First-principles data

Within r2SCAN with half a core hole, an O atom (neighbours Ga at 1.83 Å (which has 4 O), Ga at 1.89 Å (4 O), In at 2.20 Å (5 O)) in amorphous oxide with a metal composition of In:Ga:Zn = 1:4:1 (quenched, defect-free, sample ID 3, 1 eV broadening applied, energy calibrant: measured ZnO peak) (remark: such values missed their lab check; a learned potential made the glass) is found to have an oxygen K-edge photoabsorption onset (defined by σ reaching 0.25 Mb) of 532.63 eV, a spectral centroid E$_c$ of the oxygen K-edge absorption in the range 528 to 548 eV of 538.85 eV, an oxygen K-edge absorption peak energy (1st of 5 peaks) of 534.3 eV, an energy of the 2nd of 5 maxima in the oxygen K-edge X-ray absorption spectrum of 536.5 eV, an O K-edge photoabsorption peak location (no. 3 of 5) of 539.6 eV and an O K-edge XANES peak energy (peak 4 of 5) of 542.6 eV.